Computed values

With r2SCAN+rVV10, we obtain for Li6LaSb3 [R-3m] an E_f of -0.91 eV per atom.

Calculations on ZnNi2Co2O5 [I4/mmm] with r2SCAN+U yield an E_f of -1.30 eV per atom.

Calculations on N3S3F3 [R-3] with r2SCAN+D4 yield an E_f of -0.37 eV per atom.

With r²SCAN, we obtain for YZr2H7 [I41md] an E_f of -0.56 eV per atom.

With r²SCAN, we obtain for CuNiF6 [R-3] an E_f of -1.79 eV per atom.

With r²SCAN, we obtain for KCo2O4 [P21/m] an E_f of -1.47 eV per atom.

With GGA-PBE, we obtain for RbVO2 [I-42d] an E_f of -1.91 eV per atom.

Calculations on BiCdO2Br [Cmcm] with r2SCANh yield an E_f of -1.22 eV per atom.

Calculations on LiBrF4 [P-1] with r²SCAN yield an E_f of -1.66 eV per atom.

With GGA-PBE, we obtain for BaMg2FeTe4I [I4/mcm] an E_f of -0.64 eV per atom.

With HSEsol, we obtain for CuPS [Cm] an E_f of -0.29 eV per atom.

With r²SCAN, we obtain for CeCo2Ni [R-3m] an E_f of -0.18 eV per atom.

Calculations on CaYbTe2 [Pnma] with GGA-PBE yield an E_f of -1.57 eV per atom.

With r2SCAN+rVV10, we obtain for FrCsTe [P-62m] an E_f of -1.20 eV per atom.

With HSE, we obtain for TlPdSb2O8 [Immm] an E_f of -0.95 eV per atom.

With r²SCAN, we obtain for LaRuSi2 [P21/m] an E_f of -0.88 eV per atom.

With HSEsol, we obtain for LiAgIn2Te4 [I-42m] an E_f of -0.55 eV per atom.

With r2SCAN+rVV10, we obtain for PtS2Br6 [P-1] an E_f of -0.19 eV per atom.

Calculations on CsMn2Bi2 [C2/m] with r²SCAN yield an E_f of -0.26 eV per atom.

Calculations on Cs2SrCl4 [I4/mmm] with r2SCAN+rVV10 yield an E_f of -2.57 eV per atom.

With r²SCAN, we obtain for RbMnP [P4/nmm] an E_f of -0.66 eV per atom.

Calculations on CsSmTe2 [R-3m] with GGA-PBE yield an E_f of -1.41 eV per atom.

Calculations on AgInSn2S6 [C2/m] with HSE yield an E_f of -0.46 eV per atom.

Calculations on Hf5Ir3B [P63/mcm] with r2SCAN+rVV10 yield an E_f of -0.79 eV per atom.

Calculations on HClO [P212121] with r2SCAN+rVV10 yield an E_f of -0.44 eV per atom.

With r2SCAN+U, we obtain for NiScAsO6 [P312] an E_f of -1.93 eV per atom.

With r²SCAN, we obtain for TiFeH3 [P4mm] an E_f of -0.19 eV per atom.

Calculations on KTaS3 [P21] with r2SCAN+rVV10 yield an E_f of -1.29 eV per atom.

With r²SCAN, we obtain for CeIn6Ga [Fm-3m] an E_f of -0.20 eV per atom.

With GGA-PBE, we obtain for KSnSb [P63mc] an E_f of -0.33 eV per atom.

Calculations on CaAc2S4 [Pbam] with r²SCAN yield an E_f of -2.45 eV per atom.

Calculations on Mg4Pd7As6 [Im-3m] with r²SCAN yield an E_f of -0.55 eV per atom.